crystal  space group  method  remark  magnetic moment [μB/atom]
Zr4BN2  C2/m  r²SCAN+rVV10  -  0.00
Ba3Fe10SnO20  C2/m  r2SCAN  -  0.00
SrP2  P21/c  r2SCAN  -  0.00
Zr8Mo15O60(SeO4)  Cm  rev-vdW-DF2  -  0.00
TmAgS2  I4_1md  r2SCAN  4f moments left out  0.00
thiospinel CoRh2S4  -  r²SCANh  -  0.00
V2RhIr5  P4/mmm  r2SCAN  -  0.00
TiNb3N6  P21/m  r2SCAN  -  0.00
LiTi4VO8  C2/m  r²SCAN+U  the magnetic order is undecided  0.07
Tl3VO4  Imm2  r2SCAN  -  0.00
Ba2Sn3S8  C2/m  HSE06  -  0.00
SrLu2O4  Cmcm  r2SCAN  -  0.00
CsAuSnS3  P4/mcc  r²SCAN+rVV10  -  0.00
CuNbO3  C2/m  r2SCAN  -  0.00
TiTa6W5  Immm  r2SCAN  -  0.00
NaAg4Zn7In4Te16  I-4  HSEsol  -  0.00
Ge3TeS2  C2/m  r²SCAN+rVV10  -  0.00
ordered MnNiGe0.5Si0.5  Pmn2_1  r2SCAN  -  1.05
ordered Hf0.5Ti1.5Sb  I4mm  r2SCAN  -  0.00
Hf5O2  C2/c  r²SCAN+rVV10  -  0.00
Co3GaSnS2  R-3m  r²SCAN+rVV10  -  0.00
Zn3MnFe8O16  P-4m2  r²SCAN+U  -  0.00
CeRu4Sb12  Im-3  r2SCAN  -  0.00
Hf2N2S  P-3m1  r²SCAN+rVV10  -  0.00